Formula, Space group, Method, Volume [Å³ per atom]
Ba4PSn, P4/mmm, r²SCAN, 43.2
GdMoB4, Pbam, r²SCAN, 10.7